Formula  System  Theory  Remark  Result
MoBr3 adsorbate on the Si termination of hexagonal MoSi2(10-11)  -  detailed balance with unit sticking on rev-vdW-DF2  this method missed its lab check on binding energies; the surface itself rearranges; some starts fell apart, so it may be short-lived  common logarithm of the desorption rate coefficient k_des in s⁻¹ at 200 °C -23.7; common logarithm of the desorption rate coefficient k_des in s⁻¹ at 300 °C -16.3; common logarithm of the desorption rate coefficient k_des in s⁻¹ at 400 °C -11.2
Sc impurity at the bcc-Mo Σ19(116)[1-10] STGB  0.61 nm² per solute atom  r2SCAN  only its sign was checked against measurements  Rice-Wang change in work of separation per solute atom, solute at its most stable site on either fracture surface (negative if embrittling) -0.49 eV; change in work of separation per unit area (solute at its most stable site on either fracture surface) -0.13 J m-2
InSb (F-43m) with Sn on 3.12% of the In sites (4.5×10²⁰ cm⁻³)  periodic array of neutral dopants, at the undoped r2SCAN+rVV10 lattice  r2SCAN  the same calculation in HSE06 missed its lab check  optical effective mass change with SOC relative to the value without SOC (undoped host, rigid bands, equal electron count) -1 %
non-crystalline In-Zn oxide of metal composition In:Zn = 1:2  O atom (neighbours Zn at 2.03 Å (which has 5 O), In at 2.14 Å (6 O), Zn at 2.15 Å (4 O), In at 2.19 Å (5 O)), defect-free, melt-quenched sample 4, broadened by 1 eV, energy scale aligned to the experimental peak of ZnO  LAK with a full core hole on r2SCAN geometries  not checked against measurements; a learned potential made the glass  peak absorption cross section at the oxygen K edge (1st peak out of 2) 1.00 Mb; O K-edge XAS peak cross-section (peak 2 of 2) 0.77 Mb